Computed values

With r2SCAN+rVV10, we obtain for the reaction Si2H6(g) + H* → SiH3* + SiH4(g) (exchange with a surface group; the molecule's Si atom gives one of its own H atoms to the leaving group, and takes the surface's) at a surface Si atom on hydrogen-terminated Si(001)-2×1 surface (2.36 nm² cell) (remark: not checked against measurements) a pre-reaction adsorption energy, negative when bound of -0.34 eV, an overall reaction energy, from separated reactants to separated products of -0.29 eV, a reaction energy excluding product desorption (separated reactants to adsorbed products) of -0.43 eV and a ΔE_des of the gaseous product of 0.14 eV.
Calculations on the etch step (*O)3Si(CF3) + H2O(g) → (*O)2Si(CF3)(OH) + *OH (H2O breaking the Si-O back bond) on α-cristobalite SiO2(101) with 4.9 single silanols per nm² (1.63 nm² cell) with r2SCAN+rVV10 (remark: not checked against measurements) yield an initial-state adsorption energy E_ad (negative for binding) of -0.60 eV, a reaction energy ΔE_r (product relative to isolated reactants) of -0.09 eV and a reaction energy E_rxn of product formation at the best site located, referenced to infinitely separated reactants of -0.21 eV.
Calculations on the etch step (*Ge)(*GeH)(*Si)Si(OH) + HBr(g) → (*GeH)(*Si)SiBr(OH) + *GeH (HBr breaking the Si-Ge back bond) on Si0.5Ge0.5(100) surface with OH on the Si atom and H on the Ge atom of every dimer, on alternating sides of the dimer row (at the Si that starts bonded to O at 1.66, Si at 2.36, Ge at 2.39 and Ge at 2.47 Å, whose 2.39 Å bond breaks, 1.22 nm² cell) with r2SCAN+rVV10 (remark: not checked against measurements; one random arrangement of the alloy) yield an initial-state adsorption energy E_ad (negative for binding) of -0.48 eV and a reaction energy E_rxn of product formation at the best site located, referenced to infinitely separated reactants of -0.43 eV.
With HSE06-D3(BJ)//r2SCAN+rVV10, we obtain for the reaction O-H* + HfCl4 → O-HfCl3* + HCl (first ligand exchange) on Ge(100)-2×1 covered by OH and H (one each per dimer), same-side OH arrangement along the dimer row (1.28 nm² cell) (remark: not checked against measurements) a pre-reaction adsorption energy, negative when bound of -1.77 eV, an overall reaction energy, from separated reactants to separated products of -0.82 eV, a reaction energy excluding product desorption (separated reactants to adsorbed products) of -0.94 eV and a ΔE_des of the gaseous product of 0.12 eV.